Computed values

formula, space group, system, functional, result, expt.
tetragonal CuGa4Mg2, P4/mmm, -, r²SCAN, D_calc 5.44 g/cm^3; energy relative to competing phases 114 meV/atom; cohesive energy of the solid 2.72 eV per atom; total DOS at the Fermi energy 0.28 per eV per atom, -
tetragonal GePd8, I4/mmm, -, r²SCAN, D_calc 11.51 g/cm^3; energy relative to competing phases 42 meV/atom; cohesive energy of the solid 4.24 eV per atom; total DOS at the Fermi energy 1.16 per eV per atom, -
tetragonal CNTaZr, P4/mmm, -, r²SCAN, D_calc 10.68 g/cm^3; energy relative to competing phases 88 meV/atom; cohesive energy of the solid 7.72 eV per atom; total DOS at the Fermi energy 0.32 per eV per atom, -
hexagonal HK, P6_3/mmc, -, r²SCAN, D_calc 1.48 g/cm^3; energy relative to competing phases 33 meV/atom; cohesive energy of the solid 1.85 eV per atom, "HK (B1, Fm-3m): density 1.47 g/cm³; HK (Fm-3m): cohesive energy 88 kcal/mol, or 1.91 eV per atom (atomization energy per formula unit)"
monoclinic BiIO7S, P2_1/c, -, r²SCAN+rVV10, D_calc 6.22 g/cm^3; energy relative to competing phases -22 meV/atom; cohesive energy of the solid 3.84 eV per atom, -
monoclinic GeMn4Si3, Pm, -, r²SCAN, D_calc 5.69 g/cm^3; energy relative to competing phases 137 meV/atom; cohesive energy of the solid 4.03 eV per atom; total DOS at the Fermi energy 0.34 per eV per atom, -
triclinic CaCu2GeSnTe4, P1, -, r²SCAN+rVV10, D_calc 5.79 g/cm^3; energy relative to competing phases 82 meV/atom; cohesive energy of the solid 3.56 eV per atom, -
monoclinic InIr3S6, Pc, treated as non-magnetic, r²SCAN+rVV10, D_calc 8.68 g/cm^3; cohesive energy of the solid 4.87 eV per atom, -
2H-MoSe2, P6_3/mmc, -, optB86b-vdW, D_calc 6.85 g/cm^3; energy relative to competing phases -267 meV/atom, "density 6.9 g/cm³ (hexagonal, 298 K)"
Hg2ZnTe2Se, Imm2, -, r²SCAN, D_calc 7.19 g/cm^3; energy relative to competing phases 71 meV/atom; cohesive energy of the solid 1.92 eV per atom, -
orthorhombic CdMgSb4, F222, -, r²SCAN+rVV10, D_calc 5.57 g/cm^3; energy relative to competing phases 30 meV/atom; cohesive energy of the solid 2.51 eV per atom, -
cubic BF7S, P2_13, -, rev-vdW-DF2, D_calc 1.69 g/cm^3, -
coesite (O2Si), -, -, r²SCAN, D_calc 2.90 g/cm^3; energy relative to competing phases 14 meV/atom; cohesive energy of the solid 6.46 eV per atom, "density 2270 kg/m³ (α tridymite), cohesive energy 1853.9 kJ/mol (coesite, 298 K, enthalpy of atomisation from thermochemical data)"
Ni5SnTe2, I4/mmm, -, r²SCAN+rVV10, D_calc 8.24 g/cm^3; energy relative to competing phases -31 meV/atom; cohesive energy of the solid 4.34 eV per atom; total DOS at the Fermi energy 0.47 per eV per atom, -
tetragonal Br2K4O2, I4/mmm, -, r²SCAN+rVV10, D_calc 2.63 g/cm^3; energy relative to competing phases 16 meV/atom; cohesive energy of the solid 3.13 eV per atom, -
Rb2SnSiTe4, P21/c, -, r²SCAN+rVV10, D_calc 4.60 g/cm^3; energy relative to competing phases -1 meV/atom; cohesive energy of the solid 3.17 eV per atom, -
Ir2Pt, P-3m1, -, r²SCAN, D_calc 22.03 g/cm^3; energy relative to competing phases 47 meV/atom; cohesive energy of the solid 6.57 eV per atom; total DOS at the Fermi energy 1.11 per eV per atom, -
Zr7TaN8, P-6m2, -, r²SCAN, D_calc 8.15 g/cm^3; energy relative to competing phases 47 meV/atom; cohesive energy of the solid 7.21 eV per atom; total DOS at the Fermi energy 0.21 per eV per atom, -
tetragonal I2La, I4/mmm, -, rev-vdW-DF2, D_calc 6.11 g/cm^3; energy relative to competing phases -31 meV/atom; total DOS at the Fermi energy 0.43 per eV per atom, -
monoclinic As10Os2P2Ru2Th, C2/m, -, PBEsol, D_calc 9.03 g/cm^3; energy relative to competing phases 17 meV/atom, -
orthorhombic O2Ti, Pbcn, -, r²SCAN, D_calc 4.28 g/cm^3; energy relative to competing phases 16 meV/atom; cohesive energy of the solid 6.77 eV per atom, O2Ti (phase not stated): cohesive energy 6.47 eV per atom; O2Ti (tetragonal): density 4.27 g/cm³
Ra7BaPd2Te2, P3m1, -, r²SCAN+rVV10, D_calc 5.78 g/cm^3; energy relative to competing phases 58 meV/atom; cohesive energy of the solid 3.13 eV per atom; total DOS at the Fermi energy 0.46 per eV per atom, -
monoclinic PtZn4, Cm, -, r²SCAN, D_calc 10.32 g/cm^3; energy relative to competing phases 22 meV/atom; cohesive energy of the solid 2.65 eV per atom; total DOS at the Fermi energy 0.27 per eV per atom, -
monoclinic BaLaO6ScZr, C2/m, -, LDA, D_calc 6.30 g/cm^3; energy relative to competing phases 30 meV/atom, -